Computed values

Y3Ni2Au [P4/mmm] was studied in DFT-r2SCAN, where its mean Bader charge (Y) equals 1.57 e, its mean Bader charge (Ni) equals -1.55 e and its mean Bader charge (Au) equals -1.59 e. CaNi2Pt3 [P6/mmm, #191] was studied in DFT-r2SCAN, where its sizes of spin moments (with spin-orbit coupling, Ni) equals 0.48 μB. Li2FeI4 [P-42m, #111] was studied in r2SCAN+U+rVV10 shifted to the HSE06 gap, where its refractive index at 589 nm (across c) equals 1.97 and its refractive index at 589 nm (along c) equals 1.95. Within r2SCAN+rVV10, Na2Ag2ThTe4 [C2/m, #12] is found to have an electrons per atom (filled shells, Ag 4d) of 9.9, a band centre from the valence band top (filled shells, Ag 4d) of -4.31 eV, an electrons per atom (filled shells, Th 6d) of 2.5, an electrons per atom (filled shells, Th 5f) of 0.6, a band centre from the valence band top (filled shells, Th 5f) of -1.46 eV and an electrons per atom (filled shells, Te 5s) of 1.8. Bi2MgSe4 [R-3m, #166] was studied in r2SCAN+rVV10 shifted to the HSE06 gap, where its refractive index at 589 nm (across c) equals 4.45 and its refractive index at 589 nm (along c) equals 4.20. K2YPuO6 [Fm-3m, #225] was studied in DFT-r2SCAN, where its computed least direct gap equals 2.14 eV and its computed band gap with spin-orbit coupling equals 1.65 eV. SrGdAgTe3 [Cmcm, #63] was studied in r2SCAN+rVV10, where its electron density of states mass equals 0.90 m_e, its effective density of conduction states at 300 K equals 2.2e+19 per cm³, its distance to the next conduction band of its spin equals 0.10 eV, its hole mass equals 0.63 m_e, its hole density of states mass equals 0.94 m_e and its effective density of valence states at 300 K equals 2.3e+19 per cm³. CuAl2AsSe2 [I-4m2, #119] was studied in DFT-r2SCAN, where its field gradient Vzz (Se) equals -12.5 ×10²¹ V/m² and its field gradient's asymmetry (Se) equals 0.87.